Within DD-PBE0 on HSE06 geometries, the O_i defect in hexagonal lanthanum oxide (charge +1, spin 1/2, about Ci symmetry, nucleus: La with 7 O at 2.29 to 2.73 Å, 2.58 Å from the atom with the most spin, mean of 2 alike) (remark: this charge is never the stable one; the isotropic part lacks core polarization) is found to have an isotropic part of the ¹³⁹La hyperfine tensor of -6.83 MHz and an anisotropic HF constant b of ¹³⁹La (defined by A∥ = a + 2b) of 1.81 MHz.